{"formula": "underdense amorphous InGaZnO4 of density 5.53 g/cm³", "case": "O atom (bonded to 1 Ga and 3 Zn; 3.59 Å from the defect) at an O vacancy holding one H (charge -1; as H on metal; the missing O was bonded to 1 Ga and 2 Zn; nearest metals Zn at 1.8 Å, Zn at 2.5 Å, Ga at 2.7 Å, Zn at 3.4 Å and Ga at 3.8 Å)", "xc": "LAK on r2SCAN geometries", "remark": "such values missed their lab check; a learned potential made the glass; metals trap two of the electrons, and in HSE06 such forms are almost never as stable as charge +1", "C_Q (e²qQ/h) of ¹⁷O [MHz]": 1.66}